Calculated properties

formula, symmetry, method, result
Al2SbBi, I-42d, DFT-PBEsol, modulus of rigidity (Hill average) 25.79 GPa; modulus of elasticity (Hill average) 65.68 GPa; elastic stiffness coefficient c11 71.88 GPa; elastic stiffness coefficient c12 36.40 GPa; elastic stiffness coefficient c13 36.61 GPa
HfRu4Zn2Ge, "P4/mmm, no. 123", PET-OMat-S (machine-learned potential), modulus of rigidity (Hill average) 85.38 GPa; modulus of elasticity (Hill average) 223.1 GPa; elastic stiffness coefficient c11 310.2 GPa; elastic stiffness coefficient c12 111.9 GPa; elastic stiffness coefficient c13 149.2 GPa; elastic stiffness coefficient c33 286.5 GPa
AgNi2Ga, P4/mmm, MACE-MPA-0 (machine-learned potential), modulus of rigidity (Hill average) 56.01 GPa; modulus of elasticity (Hill average) 149.2 GPa; elastic stiffness coefficient c11 206.4 GPa; elastic stiffness coefficient c12 92.78 GPa; elastic stiffness coefficient c13 138.5 GPa; elastic stiffness coefficient c33 185.8 GPa
Al4As3Sb, Pmm2, DFT-PBEsol, modulus of rigidity (Hill average) 36.16 GPa; modulus of elasticity (Hill average) 91.85 GPa; VRH Poisson's ratio 0.270; estimated Vickers hardness (empirical correlation) 5.460 GPa; longitudinal sound speed in the polycrystalline material 5.449 km/s
RbLiI2O6, "Pm, no. 6", SevenNet-l3i5 (machine-learned potential), modulus of rigidity (Hill average) 7.22 GPa; modulus of elasticity (Hill average) 17.35 GPa; VRH Poisson's ratio 0.203; longitudinal sound speed in the polycrystalline material 2.331 km/s; aggregate shear-wave velocity V_S 1.423 km/s; θ_D from the mean sound velocity 170.7 K
double perovskite Ba2ZnMoO6, -, DFT-PBEsol, modulus of rigidity (Hill average) 63.35 GPa; modulus of elasticity (Hill average) 165.4 GPa; elastic stiffness coefficient c11 198.9 GPa; elastic stiffness coefficient c12 113.6 GPa; elastic stiffness coefficient c44 82.57 GPa
TiAgAl5, "P4/mmm, no. 123", EAM (force field), modulus of rigidity (Hill average) 25.93 GPa; modulus of elasticity (Hill average) 70.64 GPa; elastic stiffness coefficient c11 107.8 GPa; elastic stiffness coefficient c12 71.59 GPa; elastic stiffness coefficient c13 74.90 GPa; elastic stiffness coefficient c33 112.2 GPa
CuSn2Sb, R-3m, PET-OMat-S (machine-learned potential), modulus of rigidity (Hill average) 16.35 GPa; modulus of elasticity (Hill average) 44.70 GPa; elastic stiffness coefficient c11 83.65 GPa; elastic stiffness coefficient c12 43.89 GPa; elastic stiffness coefficient c13 45.28 GPa; elastic stiffness coefficient c33 69.98 GPa
La3NOS2, "C2/m, no. 12", SevenNet-l3i5+D3(BJ) (machine-learned potential), modulus of rigidity (Hill average) 30.83 GPa; modulus of elasticity (Hill average) 79.34 GPa; VRH Poisson's ratio 0.287; longitudinal sound speed in the polycrystalline material 4.293 km/s; aggregate shear-wave velocity V_S 2.348 km/s; θ_D from the mean sound velocity 279.6 K
AgTlS, "P-6m2, no. 187", N12, modulus of rigidity (Hill average) 11.88 GPa; modulus of elasticity (Hill average) 32.58 GPa; VRH Poisson's ratio 0.371; longitudinal sound speed in the polycrystalline material 2.699 km/s; aggregate shear-wave velocity V_S 1.223 km/s; θ_D from the mean sound velocity 142.3 K
GeSi4C5, "I-4m2, no. 119", PET-OMAD-S (machine-learned potential), modulus of rigidity (Hill average) 164.7 GPa; modulus of elasticity (Hill average) 390.0 GPa; elastic stiffness coefficient c11 457.2 GPa; elastic stiffness coefficient c12 30.73 GPa; elastic stiffness coefficient c13 130.6 GPa; elastic stiffness coefficient c33 354.0 GPa
CdPb2Se3, "P-3m1, no. 164", SevenNet-l3i5 (machine-learned potential), modulus of rigidity (Hill average) 19.62 GPa; modulus of elasticity (Hill average) 52.40 GPa; elastic stiffness coefficient c11 75.32 GPa; elastic stiffness coefficient c12 41.21 GPa; elastic stiffness coefficient c13 42.40 GPa; elastic stiffness coefficient c33 75.90 GPa